Simulation summary

When MoWPt₄ in #191 is calculated with DFT-PBEsol, the V/N is 15 A^3/atom. When PdPtBi₂ in #164 is calculated with DFT-PBEsol, the V/N is 22 A^3/atom.